Simulation summary

Within HSE06, ZrCoZn in Cmcm, #63 (+1.6% strain along the [001] axis, no transverse cell relaxation) is found to have a D(E) averaged from about 0.2 eV below to about 0.2 eV above E_F of 0.423 states/eV per atom, a strain energy of 2.668 meV/atom and a uniaxial stress σ (positive in tension) of 3.508 GPa.
Ga3BAs4 in P-4m2 was studied in r2SCAN0, where its calculated lowest direct bandgap equals 2.090 eV.
Pb4SSe2Te in P2/m, #10 was studied in r²SCAN (remark: without LO-TO splitting), where its highest optical phonon frequency at Γ equals 164 cm⁻¹.
Within PET-OMat-S+D3(BJ) (machine-learned potential), zinc silicon nitride in R3m, #160 (under biaxial strain of -1.5% in the (10-10) plane) is found to have a strain energy of 5.270 meV/atom and an average in-plane normal stress (+ tensile, − compressive) of -5.409 GPa.